Computed values

## Ba4MgSn [#123]
SevenNet-0 (machine-learned potential) results
remark: without LO-TO splitting
top optical phonon: 150 cm⁻¹

## MgZnSn2As4 [I-4], -1% biaxial strain in the (100) plane
LC-ωPBE results
volume: 24.9 Å³ per atom